Simulation summary

[GGA-PBEsol] CdMgO3Zn [P3m1, no. 156]: volume = 11 Å³ per atom
[GGA-PBEsol] LuIn3Al4O12 [R3]: volume = 10 Å³ per atom
[PBE+D3(BJ)] Li2ClBr [P4/mmm]: volume = 18 Å³ per atom
[PET-OMat-S (machine-learned potential)] MoN2Ta [P-3m1, no. 164]: volume = 10 Å³ per atom